Simulation summary

| Formula | Space group | Functional | Remark | net magnetic moment μ [μ_B/atom] |
|---|---|---|---|---|
| MgSn₂₄S₅₃ | Cm, monoclinic | r2SCAN+rVV10 | - | 0.00 |
| Ag2ZnCoS3 | Ima2 | r2SCAN+rVV10 | - | 0.00 |
| Nb₇Mn₄Pd₂ | C2/m, monoclinic | DFT-r2SCAN | - | 0.00 |
| KTcO(AsO₄) | Pna2₁, orthorhombic | DFT-r2SCAN | - | 0.00 |
| MoPt₃P₅ | P-3, trigonal | r2SCAN+rVV10 | - | 0.06 |
| CaAl₂HfO₆ | Pnnm, orthorhombic | DFT-r2SCAN | - | 0.00 |
| ordered Cs₀.₁₂₅K₀.₇₅Na₀.₁₂₅Ge₀.₅Si₀.₅ | P2₁/c, monoclinic | DFT-r2SCAN | - | 0.00 |
| Cr₆Pt | C2/m, monoclinic | DFT-r2SCAN | - | 0.00 |
| Ir₄CuIn₄ | Imm2, orthorhombic | DFT-r2SCAN | the magnetic order is undecided | 0.00 |
| Fe₂TiO₅ | Pm, monoclinic | r2SCAN+U | - | 0.00 |
| Cr2RuS5 | C2/c | r2SCAN+rVV10 | the magnetic order is undecided | 0.15 |
| Al₂O₂(CO₃) | Pbam, orthorhombic | r2SCAN+rVV10 | - | 0.00 |
| MoMnC | P2/m, monoclinic | DFT-r2SCAN | - | 0.00 |
| SiB₃N₄ | R-3m, rhombohedral | DFT-r2SCAN | - | 0.00 |
| Al2C | P-3 | DFT-r2SCAN | - | 0.00 |
| Ca2PbSnPo3Te | Pmmm | r2SCAN+rVV10 | - | 0.00 |